Zn on Ga's site with added H near the interface of Al2O3 on GaN(0001) (3.4 Å into the GaN from interface 1, the Ga face, (0001), of GaN against Al2O3) was studied in HISS (remark: one site in one model; shallow levels aren't counted), where its charge state stable throughout the band gap of GaN equals 0.00 e.